* tetragonal Sr2Rh2GeSi (space group P4mm, No. 99), Ca on the Sr site (Ca_Sr) (next to 4 Rh and 4 Si), 1/8 substitution: PBEsol+U density of electronic states g(E) within roughly 0.4 eV on either side of the Fermi level 0.520 states/eV per atom
* cubic Ni4AgIn (space group F-43m, No. 216), Pd on the Ag site (Pd_Ag), 1/4 substitution: r²SCAN (remark: not the ground state; doubtful) a-axis lattice constant 6.768 Å, average distance from the impurity site to the 16 nearest atoms 2.825 Å, ΔV_atom/V_atom -0.769 %
* monoclinic Hg2Zn3Te5 (space group Cm, No. 8), Au on the Hg site (Au_Hg) (site 1 of 2), 1/6 substitution: r²SCAN a-axis lattice constant 14.68 Å, lattice parameter b 4.408 Å, unit cell dimension c 10.86 Å, average distance from the impurity site to the 4 nearest atoms 2.718 Å, ΔV_atom/V_atom -1.292 %
* monoclinic CrPd2Au6 (010) surface (space group C2/m, No. 12), 4.0 Å thick film: r²SCAN (remark: not the ground state) specific surface energy 1.33 J/m^2
* MgRuNiAl (space group F-43m), neutral Al-on-Ni antisite, 32-atom cell: r²SCAN mean radial shift ⟨Δr⟩ of the defect's first neighbours (negative if inward) 0.099 Å, maximum host-atom displacement 0.103 Å
* TaMn2Si (space group Fm-3m), (110) surface, 8.2 Å film: SevenNet-0 (machine-learned potential) specific surface energy 2.18 J/m^2
* MgHf2O5 (space group Cmc21), neutral H interstitial, 32-atom cell, from the pure elements: r²SCAN E_form 2.08 eV
* tetragonal Sr5Au4Ge (space group P4/mmm, No. 123): MACE-MPA-0 (machine-learned potential) elastic modulus C44 17.36 GPa, ν_VRH 0.284, polycrystalline longitudinal elastic wave velocity v_l 2.738 km s⁻¹, transverse acoustic velocity v_T in polycrystalline form 1.503 km s⁻¹, Debye temperature from elastic constants 162.9 K
* CuZnCr4S8 (space group I-4m2), neutral Cu interstitial, 28-atom cell, from the pure elements: HSE06 (remark: doubtful: it includes the strain energy of another functional's geometry) E_form -0.03 eV
* trigonal LaNiO6I (11-20) surface (space group P312, No. 149), 7.8 Å thick film: HSE12s calculated VBM–CBM gap 2.15 eV
* 3R β-CuCNS, Te on the N site (Te_N), 1/13 substitution: HSE06 (remark: doubtful: differences from other cells or methods may come from unequal k-meshes, smearings or other settings) calculated gap between the highest occupied and lowest unoccupied levels 1.011 eV
* tetragonal TiMn2Al (space group P4/mmm, No. 123), neutral vacant Al site (Va_Al), 32-site supercell, all Δμ = 0 relative to the elemental phases: PET-OMat-S (machine-learned potential) E_form 3.32 eV